- wurtzite gallium nitride in P6_3mc, hexagonal, phosphorus–nitrogen complex (P_N–N_i), charge 0, Cs symmetry, local vibrational mode: the 2nd highest of 4: RPBE at r²SCAN's lattice harmonic vibrational frequency 779 cm^-1